Computed values

According to r²SCAN, WAu₃Ni [C2/c, #15] has a D(E) averaged from about 0.2 eV below to about 0.2 eV above EF of 0.651 states/eV per atom.
According to optB88-vdW, MnCo2Al [Fm-3m] has a D(E) averaged from about 0.2 eV below to about 0.2 eV above EF of 0.534 states/eV per atom, an average electron speed at the Fermi level of 1.614 10⁵ m/s, a spin polarisation of the electronic states near the Fermi level of 84.66 %, a VRH shear modulus G of 100.9 GPa, a Hill Young's modulus EH of 258.5 GPa and a c11 of 272.8 GPa.
According to PBEsol, WTiSiC3 [P3m1] has a D(E) averaged from about 0.2 eV below to about 0.2 eV above EF of 0.378 states/eV per atom, a c11 of 342.0 GPa, a c12 of 145.9 GPa, a c13 of 131.8 GPa, a c33 of 400.8 GPa and a c44 of -3.80 GPa.
According to HSE06, WAl₅ [R32, #155] (+2% (101̄0) biaxial strain, out-of-plane dimension fixed) has a D(E) averaged from about 0.2 eV below to about 0.2 eV above EF of 0.262 states/eV per atom, a strain energy Es of 12.58 meV atom⁻¹ and an average in-plane stress (tensile positive) of 6.377 GPa.
According to PBEsol, ZrNbGa [I4/mmm, #139] (+3% strain along the [110] axis, no transverse cell relaxation) has a D(E) averaged from about 0.2 eV below to about 0.2 eV above EF of 0.848 states/eV per atom, a strain energy Es of 13.33 meV atom⁻¹ and a σ (uniaxial, tension positive) of 7.774 GPa.
At the HSE06 level, CuAl8 [I4/mmm] (+1% biaxial strain in the (001) plane) shows a D(E) averaged from about 0.2 eV below to about 0.2 eV above EF of 0.293 states/eV per atom, a strain energy Es of 2.102 meV atom⁻¹ and an average in-plane stress (tensile positive) of 2.098 GPa.
According to PBEsol, KReBr6 [R-3] (-1% biaxial strain in the (0001) plane) has a D(E) averaged from about 0.2 eV below to about 0.2 eV above EF of 0.528 states/eV per atom, a spin polarisation of the electronic states near the Fermi level of 99.71 %, a maximum local spin moment of 1.443 μ_B, a strain energy Es of 0.784 meV atom⁻¹ and an average in-plane stress (tensile positive) of -0.297 GPa.
At the PBEsol level, TaW₂Cu [Fm3̄m, #225] shows a D(E) averaged from about 0.2 eV below to about 0.2 eV above EF of 0.876 states/eV per atom.
At the MS-B86bl level, MgSnSTe [Amm2, #38] shows a D(E) averaged from about 0.2 eV below to about 0.2 eV above EF of 0.020 states/eV per atom.
At the HSE06 level, Y2Ir4InGe3 [P-4m2] shows a D(E) averaged from about 0.2 eV below to about 0.2 eV above EF of 0.459 states/eV per atom.
According to PBEsol, CuIn₄ [I4₁/a, #88] has a D(E) averaged from about 0.2 eV below to about 0.2 eV above EF of 0.423 states/eV per atom.
According to r²SCAN, ZrIrSi [P6̄2m, #189] has a D(E) averaged from about 0.2 eV below to about 0.2 eV above EF of 0.432 states/eV per atom.
At the optB88-vdW level, Hf₂GaN [R3̄m, #166] (-0.5% uniaxial deformation along [112̄0]) shows a D(E) averaged from about 0.2 eV below to about 0.2 eV above EF of 0.350 states/eV per atom and an average electron speed at the Fermi level of 5.135 10⁵ m/s.
According to PBEsol, TiVCr₂N₄ [Pmmm, #47] (pressurized to 6 GPa) has a D(E) averaged from about 0.2 eV below to about 0.2 eV above EF of 0.501 states/eV per atom, a spin polarisation of the electronic states near the Fermi level of -9.23 % and a maximum local spin moment of 2.173 μ_B.
According to BLYP, NiAs-type PtSn [P63/mmc] (+2.25% biaxial strain in the (11-20) plane) has a D(E) averaged from about 0.2 eV below to about 0.2 eV above EF of 0.423 states/eV per atom and an average electron speed at the Fermi level of 8.552 10⁵ m/s.
At the OFR2 level, Ti₂NbVSi₄ [Pmmm, #47] (biaxially strained by -4.5% in the (010) plane) shows a D(E) averaged from about 0.2 eV below to about 0.2 eV above EF of 0.427 states/eV per atom, a strain energy Es of 75.19 meV atom⁻¹ and an average in-plane stress (tensile positive) of -20.60 GPa.